Simulation summary

* Ba2Zn5Ge3 (space group Ibam): r2SCAN unscreened plasma energy of the conduction electrons 3.29 eV, lowest bare plasma energy over all polarisations 2.70 eV, energy of the lowest-lying plasmon 11.76 eV, solar absorptance at zero transmittance 45 %, light transmittance τ$_v$ of a 10 nm layer 21 %, spectral extent of optical hyperbolicity 0.00 eV
* In$_2$Sn$_2$Bi$_3$ (space group Cmmm): r2SCAN+rVV10 unscreened plasma energy of the conduction electrons 7.87 eV, lowest bare plasma energy over all polarisations 7.64 eV, energy of the lowest-lying plasmon 12.84 eV, plasmonic FOM (−Re ε/Im ε) at 633 nm 1.9, solar absorptance at zero transmittance 14 %, light transmittance τ$_v$ of a 10 nm layer 17 %
* Sc$_2$Ni$_2$Zn$_3$ (space group C2/m): r2SCAN unscreened plasma energy of the conduction electrons 4.18 eV, lowest bare plasma energy over all polarisations 2.84 eV, energy of the lowest-lying plasmon 13.56 eV, plasmonic FOM (−Re ε/Im ε) at 633 nm 0.31, solar absorptance at zero transmittance 39 %, light transmittance τ$_v$ of a 10 nm layer 29 %
* SrPtSb$_2$ (space group Cmcm): r2SCAN+rVV10 unscreened plasma energy of the conduction electrons 4.31 eV, lowest bare plasma energy over all polarisations 2.53 eV, energy of the lowest-lying plasmon 13.06 eV, solar absorptance at zero transmittance 45 %, light transmittance τ$_v$ of a 10 nm layer 36 %, spectral extent of optical hyperbolicity 0.00 eV
* Ti$_4$ZnGeN$_2$ (space group P$\bar{6}$m2): r2SCAN unscreened plasma energy of the conduction electrons 3.52 eV, lowest bare plasma energy over all polarisations 1.74 eV, energy of the lowest-lying plasmon 16.05 eV, plasmonic FOM (−Re ε/Im ε) at 633 nm 0.05, solar absorptance at zero transmittance 42 %, light transmittance τ$_v$ of a 10 nm layer 25 %
* FeNi$_2$Au (space group Pmmm): r2SCAN unscreened plasma energy of the conduction electrons 6.12 eV, lowest bare plasma energy over all polarisations 5.80 eV, plasmonic FOM (−Re ε/Im ε) at 633 nm 0.46, solar absorptance at zero transmittance 32 %, light transmittance τ$_v$ of a 10 nm layer 19 %, spectral extent of optical hyperbolicity 0.00 eV
* MgPt$_6$Al (space group P4/mmm): r2SCAN unscreened plasma energy of the conduction electrons 5.63 eV, lowest bare plasma energy over all polarisations 5.50 eV, energy of the lowest-lying plasmon 19.13 eV, solar absorptance at zero transmittance 36 %, light transmittance τ$_v$ of a 10 nm layer 13 %, spectral extent of optical hyperbolicity 0.00 eV
* ScPtAlSi (space group C2/m): r2SCAN unscreened plasma energy of the conduction electrons 3.44 eV, lowest bare plasma energy over all polarisations 3.13 eV, energy of the lowest-lying plasmon 17.79 eV, solar absorptance at zero transmittance 47 %, light transmittance τ$_v$ of a 10 nm layer 23 %, spectral extent of optical hyperbolicity 0.00 eV
* AuGaGe (space group F$\bar{4}$3m): r2SCAN unscreened plasma energy of the conduction electrons 6.83 eV, energy of the lowest-lying plasmon 14.35 eV, plasmonic FOM (−Re ε/Im ε) at 633 nm 0.10, solar absorptance at zero transmittance 31 %, light transmittance τ$_v$ of a 10 nm layer 12 %, average interband ε₂ between 800 and 2500 nm 31
* Sc$_2$Rh$_5$InSi$_2$ (space group P4/mbm): r2SCAN unscreened plasma energy of the conduction electrons 3.43 eV, lowest bare plasma energy over all polarisations 1.56 eV, energy of the lowest-lying plasmon 18.52 eV, solar absorptance at zero transmittance 45 %, light transmittance τ$_v$ of a 10 nm layer 27 %, spectral extent of optical hyperbolicity 0.00 eV
* CuV$_4$S$_8$ (space group F$\bar{4}$3m): r2SCAN unscreened plasma energy of the conduction electrons 1.45 eV, energy of the lowest-lying plasmon 21.33 eV, solar absorptance at zero transmittance 62 %, light transmittance τ$_v$ of a 10 nm layer 45 %, average interband ε₂ between 800 and 2500 nm 12
* LaMgPt$_2$Zn$_2$ (space group P$\bar{3}$m1): r2SCAN unscreened plasma energy of the conduction electrons 4.81 eV, lowest bare plasma energy over all polarisations 3.68 eV, energy of the lowest-lying plasmon 13.11 eV, plasmonic FOM (−Re ε/Im ε) at 633 nm 0.38, solar absorptance at zero transmittance 38 %, light transmittance τ$_v$ of a 10 nm layer 30 %
* Ti$_2$NiPd$_6$ (space group Fmmm): r2SCAN unscreened plasma energy of the conduction electrons 3.58 eV, lowest bare plasma energy over all polarisations 3.15 eV, energy of the lowest-lying plasmon 9.30 eV, solar absorptance at zero transmittance 39 %, light transmittance τ$_v$ of a 10 nm layer 15 %, spectral extent of optical hyperbolicity 0.00 eV
* ScPd$_2$AgAl$_2$ (space group P$\bar{3}$m1): r2SCAN unscreened plasma energy of the conduction electrons 5.79 eV, lowest bare plasma energy over all polarisations 5.03 eV, energy of the lowest-lying plasmon 12.55 eV, plasmonic FOM (−Re ε/Im ε) at 633 nm 0.74, solar absorptance at zero transmittance 34 %, light transmittance τ$_v$ of a 10 nm layer 41 %
* Zr$_3$N$_2$ (space group R$\bar{3}$c): r2SCAN unscreened plasma energy of the conduction electrons 3.07 eV, lowest bare plasma energy over all polarisations 2.69 eV, energy of the lowest-lying plasmon 13.64 eV, solar absorptance at zero transmittance 49 %, light transmittance τ$_v$ of a 10 nm layer 38 %, spectral extent of optical hyperbolicity 0.00 eV
* SrRhPdSnSb (space group P4/nmm): r2SCAN unscreened plasma energy of the conduction electrons 5.00 eV, energy of the lowest-lying plasmon 13.34 eV, plasmonic FOM (−Re ε/Im ε) at 633 nm 0.65, solar absorptance at zero transmittance 39 %, light transmittance τ$_v$ of a 10 nm layer 49 %, spectral extent of optical hyperbolicity 0.00 eV